- ZnPbSe2 (space group No. 166), under biaxial strain of -2.4% in the (0001) plane: revPBE+D3(BJ) (remark: without LO-TO splitting) ω_max(Γ) 173 cm⁻¹
- Ge4SSe3 (space group Pm): rev-vdW-DF2 conduction-band effective mass 0.24 m₀
- VPt2NiSi2 (space group Pmc21), on the lattice of VCo2NiSi2: PBE average DOS within approximately ±0.4 eV of the Fermi level 0.728 states/eV per atom, spin polarisation near the Fermi level -1.15 %, largest on-site spin moment 0.523 Bohr magnetons
- NbFeBa2O6 (space group No. 123): PBE (remark: not the ground state) net magnetic moment μ 0.43 Bohr magnetons per atom
- WC-type TaN, +0.8% uniaxial strain parallel to [1-100]: PBEsol (remark: without LO-TO splitting) ω_max(Γ) 550 cm⁻¹
- InSbSeTe2, isolated sheet: PBEsol (remark: doubtful) conduction band minimum below the vacuum level 4.89 eV
- GeSb2Se4, isolated sheet, +1.5% equibiaxial in-plane strain: PBE+SOC (remark: doubtful) E_vac − E_F 4.91 eV
- Al3GaSb4 (space group P-43m), at 6 GPa: PET-OMat-S (machine-learned potential) volume 27.3 A^3/atom
- In3O4I (space group No. 123): PBE ΔH_f -1.14 eV/atom
- CaH2GeO4 (space group No. 122), at 6 GPa: PBEsol calculated min. direct gap 4.543 eV
- kagome FeGe, without spin polarization: PBE (remark: doubtful) average DOS within approximately ±0.4 eV of the Fermi level 1.518 states/eV per atom
- GaSe, isolated sheet, uniaxially strained in-plane by +3%, normal to a shortest lattice vector: HSE06@PBE calculated bandgap 2.27 eV